Formula  System  Theory  Remark  Result
O_i near the SiO2/Si0.5Ge0.5(001) interface, Si0.5Ge0.5 coherently strained to Si  0.1 Å inside the Si0.5Ge0.5 from interface no. 1, bonded to 2 Si for the 0 charge state, to 2 Si for the -2 charge state  r²SCAN  one site in one model; one charge is only metastable; its rebonding leaves an atom further out short of a bond; the same calculation in HSE06 missed its lab check  defect transition level (0/-1) above E_V of Si0.5Ge0.5 2.78 eV; defect transition level (0/-2) above E_V of Si0.5Ge0.5 1.50 eV
Si vacancy with added 3 H near the interface of pseudomorphic Si0.5Ge0.5 on Si(001)  distance from interface 1 into the Si: 3.4 Å  TASK  one site in one model; one charge is only metastable; the same calculation in HSE06 missed its lab check  defect transition level (+1/0) above E_V of Si0.5Ge0.5 -0.42 eV
interstitial oxygen near the interface of a HfO2/SiO2 stack on Si0.5Ge0.5(001) strained to the Si lattice  0.8 Å into the amorphous SiO2 from interface 1, the upper (001) face of Si0.5Ge0.5, bound to 2 silicon atoms in charge 0 and 2 in charge -2  HISS  one site in one model; its rebonding leaves an atom further out short of a bond; not converged with the cell's size; the same calculation in HSE06 missed its lab check  defect transition level (0/-1) above E_V of Si0.5Ge0.5 0.66 eV